DFT results

| compound | symmetry | system | theory | remark | result |
|---|---|---|---|---|---|
| GaP | F-43m | B on Ga's site at the coherent twin boundary on (111), a rotation twin, charge 0 | r2SCAN (VASP) | not checked against measurements | segregation energy at the site closest to the fault plane (negative = bound) 0.057 eV; minimum segregation energy among sites near the fault, negative if attractive -0.007 eV |
| Hf | P6_3/mmc | Pb solute atom at an Hf lattice site near the I2 SF on (0001) | DFT (r2SCAN) | not checked against measurements | segregation energy at the site closest to the fault plane (negative = bound) -0.557 eV |
| Pt | Fm-3m | Zr substituting for Pt at the unstable stacking fault for 1/6[11-2] slip on (111) | RPBE on r2SCAN geometries | not checked against measurements | segregation energy at the site closest to the fault plane (negative = bound) -0.119 eV; minimum segregation energy among sites near the fault, negative if attractive -0.133 eV |
| Ta | Im-3m | Zn substituting for Ta at the (112) coherent twin boundary, laterally displaced from the ideal structure | RPBE on r2SCAN geometries | not checked against measurements; the reference site may not be converged | segregation energy at the site closest to the fault plane (negative = bound) -0.065 eV |
| Ru substituting for one Al atom in the outermost atomic layer of Al-terminated NiAl(100) | - | - | r2SCAN+rVV10 on rescaled rev-vdW-DF2 geometries | the same calculation in rev-vdW-DF2 missed its lab check on pure metals | solute segregation energy (zero at the corresponding site 5.7 Å deep, negative where this site is more stable) -1.27 eV |
| CSi | P6_3mc | copper interstitial (Cu_i) at a (0001) double Shockley SF (DSSF) with (6,2) stacking, 4H polytype, Zhdanov stacking sequence running towards the silicon face, in the +1 charge state | HSE06 on r2SCAN geometries (VASP) | not checked against measurements; the roomier sites of the hexagonal layers at the fault's edges weren't tried; uncertain by about 0.01 eV from the potential step across the fault | E_seg to the most favorable site near the polar fault's center, referenced to the side where the guest is lower in energy (negative = binding) 0.006 eV |
| Zr in place of one Co atom 3.0 Å below the Co/Si-terminated CoSi(100) surface | - | - | BEEF-vdW on rescaled rev-vdW-DF2 geometries | the same calculation in rev-vdW-DF2 missed its lab check on pure metals | solute segregation energy (zero at the corresponding site 4.3 Å deep, negative where this site is more stable) -1.11 eV |
| Ag | Fm-3m | Hf on Ag's site at the coherent twin boundary on (111) | r2SCAN (VASP) | not checked against measurements | segregation energy at the site closest to the fault plane (negative = bound) 0.025 eV; minimum segregation energy among sites near the fault, negative if attractive -0.003 eV |
| InSb | F-43m | oxygen replacing antimony at the intrinsic stacking fault on the (111) plane, defect charge of +1 | HSE06 on r2SCAN geometries (VASP) | not checked against measurements; the reference site may not be converged; uncertain by about 0.005 eV from the potential step across the fault | dopant segregation energy at the site closest to the fault plane, taken from the side of the polar fault with the lower dopant energy, negative values meaning segregation is favored -0.065 eV |
| ε-TaN(10-11), N-terminated, with one N at 2.4 Å depth replaced by In | - | - | RPBE on rescaled rev-vdW-DF2 geometries | the same calculation in rev-vdW-DF2 missed its lab check on pure metals; metastable, as a structure with a displaced host atom lies over 1 eV lower; reference state: metastable, as a structure with a displaced host atom lies over 1 eV lower | solute segregation energy (zero at the corresponding site 4.8 Å deep, negative where this site is more stable) -0.90 eV |
| W | Im-3m | Ru on W's site at the top of the slip by 1/2[11-1] on (112) | PBEsol on r2SCAN geometries | not checked against measurements | segregation energy at the site closest to the fault plane (negative = bound) -0.939 eV |
| Ru in place of one Al atom in the top plane of the Al/Ru-terminated RuAl(110) surface | - | - | rev-vdW-DF2 | this method missed its lab check on pure metals; reference state: magnetic, but relaxed without spin | solute segregation energy (zero at the corresponding site 4.2 Å deep, negative where this site is more stable) -0.03 eV |
| Sn substituting for one Si atom at a depth of 0.4 Å in Sc-terminated ScSi(010) | - | unit-cell axes c < a < b | RPBE on rescaled rev-vdW-DF2 geometries | the same calculation in rev-vdW-DF2 missed its lab check on pure metals; reference state: run without spin, though it may be magnetic | solute segregation energy (zero at the corresponding site 5.4 Å deep, negative where this site is more stable) -0.61 eV |
| Au | Fm-3m | Ga substituting for Au at the (111) coherent twin boundary | r2SCAN (VASP) | not checked against measurements | segregation energy at the site closest to the fault plane (negative = bound) -0.023 eV |
| Ti | P6_3/mmc | Mn substituting for Ti at the unstable stacking fault for 1/3[-12-10] slip on (10-10) | DFT (r2SCAN) | not checked against measurements; this method probably overstates the magnetism | segregation energy at the site closest to the fault plane (negative = bound) -0.077 eV; minimum segregation energy among sites near the fault, negative if attractive -0.085 eV |
| Ru(10-11) with one Ru atom 0.3 Å below the surface replaced by Co | - | - | rev-vdW-DF2 | this method missed its lab check on pure metals; reference state: a lower magnetic state may have been missed | solute segregation energy (zero at the corresponding site 4.4 Å deep, negative where this site is more stable) -0.31 eV |
| Ti in place of one N atom in the top plane of the TiN(100) surface | - | Ti relaxes off the site | r2SCAN+rVV10 on rescaled rev-vdW-DF2 geometries | the same calculation in rev-vdW-DF2 missed its lab check on pure metals; magnetic, but relaxed without spin; metastable, as the impurity lies lower away from the site; reference state: run without spin, though it may be magnetic | solute segregation energy (zero at the corresponding site 4.3 Å deep, negative where this site is more stable) -4.32 eV |
| HfN | Fm-3m | Ga substituting for Hf at the cation-centred (111) coherent twin boundary | DFT (r2SCAN) | not checked against measurements | segregation energy at the site closest to the fault plane (negative = bound) 0.745 eV; minimum segregation energy among sites near the fault, negative if attractive -0.080 eV; Δγ per 1% of sites (dilute random solution estimate) 8.5 mJ/m² |
| C | Fd-3m | C-site V at the (111) ISF, defect charge of +1 | PBEsol on rescaled r2SCAN geometries (VASP) | not checked against measurements; a lower structure may be missing | segregation energy at the site closest to the fault plane (negative = bound) -0.455 eV |
| NZr | Fm-3m | Si substituting for Zr at the cation-centred (111) coherent twin boundary | RPBE on r2SCAN geometries | not checked against measurements; the reference site may not be converged; a lower structure may be missing | segregation energy at the site closest to the fault plane (negative = bound) 0.393 eV; minimum segregation energy among sites near the fault, negative if attractive -0.150 eV |
| Mg substituting for one Si atom at a depth of 2.6 Å in Si/Ti-terminated Ti5Si3(0001) | - | - | r2SCAN+rVV10 on rescaled rev-vdW-DF2 geometries | the same calculation in rev-vdW-DF2 missed its lab check on pure metals; the slab may have a lower magnetic state; run without spin, though it may be magnetic; reference state: run without spin, though it may be magnetic | solute segregation energy (zero at the corresponding site 5.1 Å deep, negative where this site is more stable) -0.19 eV |
| Re | P6_3/mmc | Nb solute atom at an Re lattice site near the I2 SF on (0001) | PBEsol on r2SCAN geometries | not checked against measurements | segregation energy at the site closest to the fault plane (negative = bound) -0.423 eV |